First-principles data

When LiMgGaO3 [Imm2] is calculated with MVS (remark: doubtful), the hole effective mass (harmonic mean over directions) is 1.558 m0.
When corundum V2O3 (+1% (11-20) biaxial strain) is calculated with PET-OMat-S (machine-learned potential) (remark: doubtful: it relaxed to a cell whose proportions differ from the given one's by over 8%), the lowest zone-center optical phonon frequency (negative if imaginary) is 205.4 1/cm.
When FrAg4Br5 [Immm] is calculated with r²SCAN, the lowest zone-center optical phonon frequency (negative if imaginary) is -72.16 1/cm.
When CuIn2AsTe2 [I-4m2] is calculated with r2SCAN+D3(BJ)-ATM, the formation energy per atom is -0.35 eV atom⁻¹.
When unstrained AlAs (F-43m) is measured, the band gap is 2.16 eV (298 K). When wurtzite AlAs [P63mc] (-2.4% uniaxial strain along [0001]) is calculated with RS-DDH, the calculated VBM–CBM gap is 2.16 eV.
We ran DFT-LDA on Zr6AlSn [P4/mmm] and found that its D(E) averaged from about 0.2 eV below to about 0.2 eV above E_F is 0.926 states/eV per atom.
When Hf2Ti2O [P-3m1] is calculated with TPSS, the D(E) averaged from about 0.2 eV below to about 0.2 eV above E_F is 0.841 states/eV per atom.
When Li2TiF6 [P-31m] is calculated with SevenNet-0 (machine-learned potential), the compression modulus is 56 GPa.